{"formula": "initially bare tetragonal SrTiO3(001), SrO-ended, after replacing 14.9 O per nm² by S", "case": "A = 1.21 nm² per surface cell", "xc": "r²SCAN+rVV10", "remark": "a rebuilt layer, which a real surface needn't reach; from a provisional projection; the slab may be too thin", "initial mean ICOHP of intact Ti–O backbonds, surface Ti later bonded to 1 added S [eV]": -4.59, "⟨ICOHP⟩ of intact Ti–O backbonds, after modification, surface Ti with 1 added S [eV]": -4.81}